formula & symmetry & system & method & remark & result \\
\hline
amorphous In-Ga-Zn oxide (In:Ga:Zn = 2:1:3) & - & In atom (with a share of the trapped electrons; neighbours O at 2.06, 2.19, 2.30 and 2.64 Å; nearest metal In at 2.73 Å; 1.56 Å from the defect) at an O vacancy with one H 2.2 Å away (charge -1; as H on metal; the missing O was bonded to 1 Ga and 2 Zn; the metals nearest to the vacant site are In at 1.6 Å, In at 1.8 Å, Ga at 2.5 Å, Zn at 2.6 Å and Zn at 3.2 Å) & LAK ΔSCF on r2SCAN geometries & not checked against measurements; a learned potential made the glass; the structure isn't a minimum in HSE06; metals trap two of the electrons, and in HSE06 such forms are almost never as stable as charge +1; includes a lasting rearrangement of the glass; without the cell's charged background, about 0.2 eV higher per unit of positive charge & XPS chemical shift ΔEb of the In 3d level relative to its mean in the defect-free film -0.11 eV \\
Si2N2O & - & recoiling O atom, sinoite structure, axes c < b < a, bonded to 2 Si, 200-atom cell at 0 K, kicked about 3° off [010], 74° from pointing at a bonded neighbour, on a line that passes 1.6 Å from the Si atom 0.4 Å ahead, one trajectory after a recoil of 18.8 eV & PBEsol on r2SCAN geometries & not checked against measurements & stored energy of the relaxed damage 7.78 eV \\
3C-SiC & - & substitutional nickel impurity at the silicon site (Ni_Si), 3C polytype, charge -1, spin 3/2, about Td symmetry, nucleus: Ni with 4 C at 1.98 Å, part of the defect and with the most spin & HSE06 & not checked against measurements & CQ(⁶¹Ni) 0.00 MHz \\
the first transition state in the aqueous cleavage of the Si-N bond of Si(NH2)3-NH2 (a cluster model of silicon nitride) by acid hydrolysis with H3O⁺ & - & no further explicit waters, etchant at 1 mol/L, associative path; at this point: Si-O forms and H transfer & ωB97M-V/SMD//B3LYP-D4 & - & Si-N Wiberg bond order (bond to the leaving group) 0.59; IAO atomic charge at the Si centre 1.75 e; leaving-nitrogen IAO charge -0.95 e; Si-O Wiberg bond order (forming bond) 0.38 \\
amorphous-phase Ga2O3 & - & one N2 molecule, most stable location in one simulation box, center-to-nearest-atom distance in undisturbed glass: 2.36 Å, shortest contact: N···O 2.37 Å & PBE0-D3(BJ) on r2SCAN+rVV10 geometries & not checked against measurements; a learned potential made the glass & solution energy (relative to the free gas, negative if bound) 0.89 eV \\
N-decorated O vacancy near the interface of amorphous HfO2 on amorphous In2O3 & - & depth in a-HfO2 = 5.4 Å, relative to interface 1 & r²SCAN & one site in one model; a nearby site is lower; a lower state of another sort isn't counted; a lower structure may be missing; the passivant doesn't stay bonded at the defect; includes a wider rearrangement of the stack; an unsure charge correction; not checked against measurements & defect passivation energy, N2 molecule reference, mid-gap Fermi level of amorphous In2O3 (negative = energy released) 1.44 eV \\
tetragonal SrTiO3(001) with a SrO top layer, originally bare, after O-to-Cl substitution of 7.4 O per nm² at 2 Cl per replaced O & - & 1.21 nm^2 surface supercell & HSE06//r2SCAN+rVV10 & a rebuilt layer, which a real surface needn't reach & valence band maximum of the slab's upper half relative to vacuum -8.28 eV; LUMO level of the upper half of the slab relative to vacuum -4.82 eV \\
loss of one H from adsorbed AlH3(N(CH3)3) to adsorbed AlH2(N(CH3)3) plus adsorbed H on the Ru(0001) surface precovered with 9.8 O per nm² & - & cell cross-section 1.02 nm^2 & r2SCAN+rVV10//rev-vdW-DF2 & the same calculation in rev-vdW-DF2 missed its lab check on clean surfaces' barriers; the layer rearranges into a higher form than its reference, and a lower one may exist & change in apparent activation energy relative to the clean surface, both measured from the gas phase 1.13 eV \\
amorphous In-Zn-O with In:Zn = 5:1 & - & O atom (bonded to 4 In; 3.59 Å from the defect) at an O vacancy holding two H (charge +2; as one H on metal and a hydroxyl; the missing O was bonded to 2 In and 1 Zn; nearest metals Zn at 1.9 Å, In at 2.3 Å, In at 2.5 Å, Zn at 2.7 Å and In at 3.4 Å) & LAK on r2SCAN geometries & such values missed their lab check; a learned potential made the glass & oxygen-17 quadrupolar coupling C_Q 3.19 MHz \\
a single Ni adatom at a close-packed step of Pt(100) & - & - & transition-state theory on RPBE with r2SCAN+rVV10's prefactor & the same calculation in r2SCAN+rVV10 missed its lab check on barriers & hop frequency per pathway along the bottom of the step at 25 °C 150 s⁻¹; hop frequency per pathway along the bottom of the step at 100 °C 20000 s⁻¹; hop frequency per pathway along the bottom of the step at 250 °C 5.1e+06 s⁻¹; hop frequency per pathway along the bottom of the step at 400 °C 1.1e+08 s⁻¹ \\
In-Ga-Zn oxide (amorphous, 1:4:1 metal atomic ratio) & - & O atom (neighbours Ga at 1.88 Å (which has 4 O), Ga at 1.95 Å (5 O), Ga at 1.96 Å (4 O); 3.83 Å from the defect) at an O vacancy holding one H (charge +1; as H on metal; the missing O was bonded to 2 Ga and 1 Zn; nearest metals Ga at 1.7 Å, Ga at 2.2 Å, Zn at 2.7 Å, Ga at 2.9 Å and Ga at 3.5 Å) & HSE06 on r2SCAN geometries & such values missed their lab check; a learned potential made the glass & oxygen-17 quadrupolar coupling C_Q 5.52 MHz; asymmetry parameter η of the electric field gradient tensor 0.41 \\
α-quartz GeO2 & P3121 & Mg on Ge's site, charge -1, spin 1/2, about C2 symmetry, nucleus: Mg with 4 O at 1.87 to 1.97 Å, part of the defect, 1.96 Å from the atom with the most spin & HSE06 & the isotropic part lacks core polarization & ²⁵Mg A-tensor eigenvalue closest to zero 4.10 MHz; intermediate-magnitude principal value of the ²⁵Mg hyperfine tensor 4.13 MHz; ²⁵Mg principal hyperfine coupling constant of largest magnitude 4.49 MHz \\
cation-codoped polar orthorhombic Hf0.5Zr0.5O2 containing Al (12.5% of cation sites) and Mo (6.25% of cation sites) & - & fully relaxed Hf13Zr13Al4Mo2O64 supercell, one special quasi-random structure & r2SCAN+rVV10 & not checked against measurements; uncertain, as one strain is very soft & VRH bulk modulus 159 GPa; isotropic aggregate shear modulus, (GV + GR)/2 79 GPa \\
CdTe & - & substitutional zinc impurity at the cadmium site (Zn_Cd), charge 0, atom: Te with 1 Zn at 2.68 Å and 3 Cd at 2.85 Å, 2.7 Å from the defect & PBEsol ΔSCF on r2SCAN geometries & such values missed their lab check, which had only other elements & Te 3d core-level shift relative to the perfect crystal 0.05 eV \\
zinc-blende GaP & F-43m & Sb on Ga's site, charge 0 & r²SCAN & - & P Bader charge (mean of 4 atoms, 2.6 Å from defect centre) -0.80 e; Ga Bader charge (mean of 3 atoms, 3.6 Å from defect centre) 0.79 e; Ga Bader charge (mean of 6 atoms, 4.0 Å from defect centre) 0.80 e; Ga Bader charge (mean of 3 atoms, 4.1 Å from defect centre) 0.80 e \\
H at an interstitial site of a-InGaSnZnO (In:Ga:Sn:Zn = 2:1:1:2) & - & 145-atom supercell, sample 6, EF at the CBM, referenced to ½H2 & r²SCAN & a learned potential made the glass; the activation energy is too high, to judge by measurements on In-Ga-Zn oxides & ΔEf(min) + ΔEm(long-range) for charge state +1 -0.11 eV \\
the reaction SiH2SiH2SiH2* → SiH2SiH2* + SiH2* on Si-terminated Mo5Si3(110) & - & - & optB88-vdW//rev-vdW-DF2 & the same calculation in rev-vdW-DF2 missed its lab check; the saddle has no imaginary mode on a rigid slab & forward barrier Ea,fwd, referenced to the adsorbed reactant 1.05 eV \\
polar orthorhombic (Pca21) Hf0.5Zr0.5O2 with Pr on 6.25% of the cation sites and compensating vacancies on 1.56% of the O sites & - & stress-free, one quasi-random Hf15Zr15Pr2O63 cell & PBEsol & not checked against measurements & a lattice parameter 5.268 Å; cell length b 5.058 Å; cell length c 5.095 Å \\
amorphous-phase Hf2Si2O5N2 & - & reaction Si-O + H2 → Si-H + H-O of one molecule with one Si-O bond, at one 1.59 Å bond picked as typical, with the attacked Si bonded to 2 O and 2 N, and the leaving O to 1 Si and 1 Hf at an angle of 171° to the bond & PBE0-D3(BJ) on r2SCAN+rVV10 geometries & not checked against measurements; a learned potential made the glass; the search is unsure in glasses with a metal & relative energy ΔE of the reactant complex (free gas + empty glass = 0) -0.31 eV \\
β-Ga2O3(100) slab in vacuum (6 cation layers, bulk space group C2/m) & - & indexed on a 12.2 × 3.0 × 5.8 Å cell, 2×1 cell, bare, doped with 1 Mg for Ga and 1 interstitial H per 35 Å² cell, dopants in the middle layers & one-shot HSE06 on r2SCAN+rVV10 orbitals and geometries & not checked against measurements & solution energy (taking up rock-salt MgO and H2O and giving off β-Ga2O3) -0.018 eV per Mg \\
Hf0.5Zr0.5O2:Er (Pca2₁, 6.25% cation-site substitution, 1.56% of O sites vacant for charge balance) & - & +2% biaxial strain relative to the polar phase's (001) plane, lowest-energy orientation for this phase, one Hf15Zr15Er2O63 SQS cell & LDA & not checked against measurements & shortest axis of the pseudocubic unit cell 4.945 Å; intermediate pseudo-cubic cell parameter 5.111 Å; long-axis lattice parameter of the pseudocubic cell 5.310 Å \\
RuAl & No. 221 & Cu_Ru + N_i defect complex, CsCl prototype, 108-site supercell, pair distance 4.69 Å, 1 common host neighbour, N coordinated by 2 Al and 4 Ru & PBEsol on rescaled r2SCAN geometries & not checked against measurements & E_bind (> 0 attractive, < 0 repulsive) -0.067 eV \\
gaseous Se(NH2)(OtBu) & - & name: amido(tert-butoxo)selenium & B2GP-PLYP-D3(BJ)//ωB97X-D3(BJ) & not checked against measurements & ionisation energy (vertical) 8.39 eV; IP_ad 7.75 eV; EA (adiabatic) 0.23 eV; anion VDE 2.35 eV \\
amorphous In-Zn-O with In:Zn = 1:2 & - & In atom (with a share of the trapped electrons; neighbours O at 2.14, 2.15 and 2.20 Å; nearest metal Zn at 2.58 Å; 1.81 Å from the defect) at an O vacancy (charge 0; the missing O was bonded to 2 In and 2 Zn; nearest metals In at 1.8 Å, Zn at 1.8 Å, Zn at 2.5 Å, In at 2.7 Å and Zn at 3.1 Å) & r²SCAN & not checked against measurements; a learned potential made the glass; with the core hole its sign may differ & initial-state In 1s core-level binding energy shift relative to the In average in the defect-free film 0.28 eV; initial-state indium 1s core-electron binding energy minus that of the same atom without the defect 0.40 eV \\
MgO & - & nitrogen–vacancy defect pair (N_O–V_O), charge +2, spin 1/2, about C2 symmetry, nucleus: Mg with 5 O at 2.08 to 2.13 Å and 1 N at 2.22 Å, 2.22 Å from the atom with the most spin, mean of 2 alike & HSE06 & the isotropic part lacks core polarization & isotropic hyperfine constant a(²⁵Mg) 2.55 MHz; axial component b of the ²⁵Mg hyperfine tensor (A∥ = A_iso + 2b) -0.18 MHz \\
one Ar atom on free-standing pristine monolayer InSe & - & permeation TS & r2SCAN+rVV10 & - & opening enlargement, mean lateral displacement of the nearest In atoms away from the guest 0.32 Å; opening enlargement, mean lateral displacement of the nearest Se atoms away from the guest 0.44 Å \\
the aqueous conversion of [Sc(C6H4O2)2(H2O)2]⁻ (distorted octahedral, singlet, ligand bound by 4 phenolic O) to [Sc(C6H4O2)2(H2O)3]⁻ (octahedral, singlet, ligand bound by 3 phenolic O) & - & balanced by liquid water; ligand, in any protonation state: catecholate & LC-ωPBE-D3(BJ)/SMD//B3LYP-D4 with no outer waters & not checked against measurements & ΔG°(25 °C) 34.6 kJ/mol \\
amorphous Al2O3 surface with F at an areal density of 7.2 atoms/nm² & - & O atom (bonded to C, and to Al of the surface) of intact adsorbed W(CO)6, θ = 0.90 nm⁻² & PBEsol ΔSCF on r2SCAN+rVV10 geometries & its lab check passed, but had no case like this; one small patch, and a learned potential made the glass; the surface is metastable, as it has a lower form & O 1s core ionization energy (relative to the vacuum level of the surface with no adsorbate, calibrated using one experimental peak) 540.32 eV; EB(O 1s) − EB(substrate O 1s) 2.58 eV \\
dissociation of adsorbed CH3CHCH2 into CH3CCH2* and H* on Al-terminated NiAl(100) & - & - & optB88-vdW//rev-vdW-DF2 & not checked against measurements & ΔEr (each adsorbed species calculated separately) 0.11 eV \\
interstitial O near the interface of SiO2 on the polar faces of 4H-SiC & - & 0.4 Å into the amorphous SiO2 from interface 2, the C face, (000-1), of 4H-SiC against SiO2, bonded to 1 C + 1 Si at charge +1, bonded to 3 Si at charge -2 & HSE06 & one site in one model & net spin moment, q = +1 1 Bohr magnetons; nearest-neighbour distance of the O atom (O–C), q = +1 1.321 Å; Q(O) from IAO analysis, charge state +1 -0.49 e; largest local magnetic moment by Hirshfeld analysis, on O, charge state +1 0.23 Bohr magnetons \\
amorphous Ga-Zn-O with Ga:Zn = 1:5 & - & O atom (neighbours Zn at 1.87 Å (which has 3 O), Zn at 1.93 Å (4 O), Zn at 1.98 Å (4 O), Zn at 2.29 Å (4 O); 2.61 Å from the defect) at interstitial H (charge -1; as H on metal; nearest metals Zn at 1.7 Å, Zn at 1.7 Å, Ga at 2.9 Å, Zn at 3.2 Å and Zn at 3.2 Å) & HSE06 on r2SCAN geometries & such values missed their lab check; a learned potential made the glass; usually not the lowest form at this charge; the sign means little, as η is near 1 & oxygen-17 quadrupolar coupling C_Q 3.76 MHz; asymmetry parameter η of the electric field gradient tensor 0.91 \\
a P vacancy near the interface of HfO2 on In-terminated InP(001) & - & 8.0 Å into the InP from interface 1, the upper cation-terminated (001) face of InP against HfO2, at a site bonded to 4 In & HSE06 & one site in one model; this method missed its lab check & Fermi contact coupling of 115In at the atom carrying the most spin, charge state 0 2791.8 MHz \\